DFT results

At the DFT-HSE06 level, substitutional indium in Te in P3_121 (1 in 27) shows a theoretical energy separation between the highest filled and lowest empty states of 0.000 eV.